Calculated properties

1. MgZr3Sc3Sn (Pm): r2SCAN meta-GGA E$_f$ -0.2 eV atom⁻¹
2. GeSb2Se4 (R3m), sheet, 1 layer: DFT-LDA E$_f$ -0.2 eV atom⁻¹
3. Co$_4$FeNi$_3$ (P$\bar{6}$m2): DFT (PBEsol) E$_f$ 0.0 eV atom⁻¹
4. Y$_4$SeS$_7$ (P1): r2SCAN meta-GGA E$_f$ -2.0 eV atom⁻¹
5. Ti$_2$Zr$_2$Se$_7$Te (Pm): r²SCAN+rVV10 E$_f$ -1.4 eV atom⁻¹
6. NiRu$_8$ (I4/mmm): r2SCAN meta-GGA E$_f$ 0.1 eV atom⁻¹
7. Ti3VN2 (Imma): mBEEF (remark: doubtful: it includes the strain energy of another functional's geometry) E$_f$ -1.3 eV atom⁻¹
8. MgAu$_2$Ga (P6$_3$/mmc): PET-OMat-S (machine-learned potential) E$_f$ -0.4 eV atom⁻¹
9. V3C2 (P4/mbm): RPA@r²SCAN E$_f$ -0.4 eV atom⁻¹
10. Ir$_4$In$_3$Sn$_3$ (P2/m): OFR2 (remark: doubtful: it includes the strain energy of another functional's geometry) E$_f$ -0.2 eV atom⁻¹
11. Zr$_2$TaNbNi$_4$Ge$_8$ (I4mm): PET-OMat-S (machine-learned potential) E$_f$ -0.5 eV atom⁻¹
12. Li2HfBr6 (P-31m), sheet, 1 layer: r²SCAN+rVV10 (remark: doubtful: it includes the strain energy of another functional's geometry) E$_f$ -1.8 eV atom⁻¹
13. Mn2Rh3Sb (P-3m1): r2SCAN meta-GGA (remark: doubtful: it includes the strain energy of another functional's geometry) E$_f$ -0.5 eV atom⁻¹
14. YSc$_3$Si$_6$Ge$_6$ (Cm): PET-OMat-S (machine-learned potential) E$_f$ -0.3 eV atom⁻¹
15. La6InPbGe (P-6): r2SCAN meta-GGA E$_f$ -0.6 eV atom⁻¹
16. SrCa$_2$MgAu$_4$ (R$\bar{3}$m): r2SCAN meta-GGA E$_f$ -0.7 eV atom⁻¹
17. BaSr$_8$As$_6$ (R$\bar{3}$): r2SCAN meta-GGA (remark: doubtful: it includes the strain energy of another functional's geometry) E$_f$ -1.3 eV atom⁻¹
18. TiNb$_3$C$_2$As$_2$ (P3m1): PET-MAD-S 1.6 (machine-learned potential) E$_f$ -0.9 eV atom⁻¹
19. Ca$_3$PtGa$_3$Sn$_2$ (P$\bar{6}$2m): HSE06 hybrid DFT (remark: doubtful: it includes the strain energy of another functional's geometry) E$_f$ -0.7 eV atom⁻¹
20. CaIn$_2$TeS$_3$ (C2): HSE06 hybrid DFT E$_f$ -0.9 eV atom⁻¹
21. Ga$_7$N$_3$Sb$_4$ (R3): HSE06 hybrid DFT E$_f$ 0.0 eV atom⁻¹
22. AlB$_7$N$_4$P$_4$ (Cm): r²SCAN+D4 (remark: doubtful: it includes the strain energy of another functional's geometry) E$_f$ -0.4 eV atom⁻¹
23. MnPt$_3$ (P6$_3$/mmc): HSE06 hybrid DFT (remark: doubtful: it includes the strain energy of another functional's geometry) E$_f$ -0.5 eV atom⁻¹
24. Zn$_2$SnSeS$_3$ (Cm): PET-MAD-S 1.6 (machine-learned potential) E$_f$ -0.7 eV atom⁻¹
25. Y$_5$SnS$_4$ (I4/m): WC (remark: doubtful: it includes the strain energy of another functional's geometry) E$_f$ -1.8 eV atom⁻¹
26. Nb$_2$WMo$_3$ (Cmmm): HSE06 hybrid DFT (remark: doubtful: it includes the strain energy of another functional's geometry) E$_f$ -0.1 eV atom⁻¹
27. PtPd$_2$Te$_3$Se$_3$ (P3m1): WC (remark: doubtful: it includes the strain energy of another functional's geometry) E$_f$ -0.3 eV atom⁻¹
28. SnB$_2$O$_3$F$_2$ (P31m), nanosheet, 1 layer: r²SCAN+rVV10 E$_f$ -2.4 eV atom⁻¹
29. V$_4$CrTe$_4$ (I4/m): BEEF-vdW (remark: doubtful: it includes the strain energy of another functional's geometry) E$_f$ -0.3 eV atom⁻¹
30. RhPt$_3$ (P4/mmm): DFT (PBEsol) E$_f$ 0.0 eV atom⁻¹
31. SbH4Br (P4/nmm): vdW-DF-C09 E$_f$ -0.1 eV atom⁻¹
32. Zr$_4$Cu$_6$AlGa (Fmm2): AM05 (remark: doubtful: it includes the strain energy of another functional's geometry) E$_f$ -0.3 eV atom⁻¹